Computed values

compound	space group	case	functional	result
stannite-type Cu2HgSnTe4	-	-	r2SCAN+rVV10	visible light transmission (VLT) at 10 nm film thickness 44 %; quasi-static Q_LSPR (−ε1/ε2) at 633 nm 0.00; R at 633 nm 34 %; ΔR between polarizations at 633 nm 1 points
NaAgPdSe2	C2/m	-	DFT (r2SCAN)	theoretical minimum direct band gap 1.36 eV
Mg2Sn2AsP3	C2	gap: own, wavelength: 1550, thickness: 500	r2SCAN with independent particles and r2SCANh's gap, where absorption reaches 1 per μm	threshold energy hν for an absorption coefficient of 1 per micron 2.17 eV
Sr2GaTaO6 (strontium gallium tantalate)	P4/mcc	-	hybrid DFT (HSE06)	theoretical minimum direct band gap 4.76 eV